Simulation summary

an estimate of Ce³⁺'s light (r2SCAN+U ΔSCF and a learned potential's force constants) gives GdF₃ [Fm3̄m] (remark: in a strongly distorted host) an estimated Ce³⁺ Stokes shift of 0.32 eV and an est. emission FWHM per band (Ce³⁺ doublet, 300 K) of 229 meV.